Simulation summary

crystal, space group, system, theory, heat of formation [eV per atom], lab value
RuWO6, "P4/m, tetragonal", -, r2SCAN+rVV10, -1.5, -
Sb2SiS5, "C2/c, monoclinic", -, r2SCAN+rVV10, -0.5, -
ScB3S6, "P31c, trigonal", -, r2SCAN+rVV10, -0.9, -
CuNbO4, C2/m, -, r2SCAN, -1.9, -
Sc2ZrTaN5, "P1, triclinic", nonmagnetic calculation, r2SCAN, -1.8, -
Ca2Sb2O7, Fd-3m, -, r2SCAN, -2.3, -
Sr2Sc2O5, "Ima2, orthorhombic", -, r2SCAN, -3.5, -
Zn2Al2O5, "P21, monoclinic", -, r2SCAN, -2.6, -
Cu4MgO3, P-1, -, r2SCAN, -0.9, -
La2O3, "R-3c, rhombohedral", -, r2SCAN, -3.6, "La2O3 (hexagonal, P-3m1): formation enthalpy -1794.2 kJ/mol"
TaBF8, C2/m, -, r2SCAN+rVV10, -3.3, -
Sc4B3Bi, P3, -, r2SCAN, -0.7, -